Calculated properties

According to PBEsol+U, cubic manganese hexafluorozirconate (under biaxial strain of +1% in the (001) plane) has a total magnetic moment per atom of 0.62 μ_B/atom.

At the LDA level, Cd2 I6 Mn1 (space group P-31m, #162) shows a total magnetic moment per atom of 0.56 μ_B/atom.